| crystal | symmetry | case | observed | theory | remark | magnetic moment per atom [μB per atom] |
|---|---|---|---|---|---|---|
| LaCoNiP2 | I-4m2, No. 119 | (001) plane strained biaxially by +1% | - | LDA | - | 0.12 |
| Mo2VC | P6_3/mmc, No. 194 | - | - | r2SCAN+D3(BJ) | - | 0.20 |
| D03 Mn3Ga | - | - | Mn3Ga (cubic D0_3, Fm-3m): saturation moment per atom 0.133 μB (film, 300 K, on V-buffered MgO, possible atomic disorder) | WC | not the ground state | 1.51 |
| NdCu2Ge2 | I4/mmm | - | - | PBEsol | - | 0.66 |
| L10 MnPd | P4/mmm | +1% uniaxial strain along [001] | - | rSCAN | - | 0.00 |
| TiMnTe4 | P-3m1 | - | - | rVV10 | - | 0.46 |
| CrIr3 | Pm-3m, No. 221 | +3% axial strain along [111] at fixed cross-section | - | SCAN | - | 0.36 |
| AgCuF6 | R-3 | - | - | TASK | - | 0.00 |
| ZrMoTiTe6 | R3, No. 146 | - | - | HSE12s | - | 0.27 |
| CrCu2Pd | P4/mmm | on the lattice of CrPt2Pd | - | vdW-DF-cx | - | 1.05 |
| InNi2Sn | P4/mmm, No. 123 | in the unit cell of PdNi2Sn | - | r2SCAN+rVV10 | - | 0.00 |
| InNiF6 | R-3, No. 148 | +3% axial strain along [0001] at fixed cross-section | - | r2SCAN | - | 0.38 |